Computed values

SrEr₂Se₄ (P2/m, No. 10) by r2SCAN+rVV10 -> atomic volume 29.2 A^3/atom